compound & symmetry & method & mean bond length between the Co site and its 4 nearest neighbours [Å] \\
\hline
CdCoSeTe & No. 8 & PBEsol & 2.450 \\